DFT results

Calculations on Si at the coincidence interface of Ir(111) with Al-terminated α-Al2O3(0001) (most stable interstitial site, one solute atom per 0.77 nm², matched at 3:1 surface cells, rotated by 30°, Al2O3 strained by -1.1% and -1.1%) with r2SCAN meta-GGA (remark: not checked against measurements; an idealized interface, with no sites tried inside the Al2O3; the cell's two interfaces act on each other across the thin layer) yield an energy change on moving the solute from a substitutional site in bulk Ir to the segregation site of -1.55 eV.
Calculations on the band of the O-H stretch of hydrogen-bonded OH bonded to Si (the lower in wavenumber of 2 such; one mode per cell) at the reacting site after the step Hf-O-H* + InMe3 → Hf-O-InMe2* + CH4 (earlier: HfCl4 binds at O-H and loses Cl as HCl, then H2O replaces the grafted group's Cl with OH, releasing HCl (three times)) on α-cristobalite SiO2(101) with 4.9 single silanols per nm² (1.6 nm² cell) with rev-vdW-DF2 (remark: such values missed their lab check in r2SCAN+rVV10; the product may have lower forms) yield a harmonic vibrational frequency of 2860 cm⁻¹.
Calculations on a Zn atom (with a share of the trapped electrons; neighbours O at 1.98 and 1.98 Å; H at 1.94 Å; nearest metal Ga at 2.49 Å; 1.23 Å from the defect) at an O vacancy holding one H (charge -1; as H on metal; the missing O was bonded to 1 Ga and 2 Zn; nearest metals Zn at 1.2 Å, Zn at 1.8 Å, Ga at 1.9 Å, Zn at 3.3 Å and Ga at 3.8 Å) in InGaZnO4 (amorphous, low density, 5.53 g/cm³) with r²SCAN ΔSCF (remark: not checked against measurements; a learned potential made the glass; it may ionize in a larger cell; metals trap two of the electrons, and in HSE06 such forms are almost never as stable as charge +1; without the cell's charged background, about 0.2 eV higher per unit of positive charge) yield a Zn 2p core-level binding energy shift relative to the Zn average in the defect-free film of -0.25 eV.
With r²SCAN+rVV10, we obtain for the reaction Zr-O + HBr → Zr-Br + H-O of one molecule with one Zr-O bond in amorphous phase of ZrO2 (representative scissile bond of 2.18 Å, attacked Zr center 7-fold coordinated by O, departing O 3-fold by Zr, angled 102° and 103° from that bond) (remark: a learned potential made the glass; other bonds change too; the attacked bond doesn't fully break) a zero-point energy (ZPE) contribution to the transition state energy, referenced to the isolated molecule and the empty glass of 0.08 eV and a ZPE(products) − ZPE(free reactant molecule) − ZPE(empty glass) of 0.17 eV.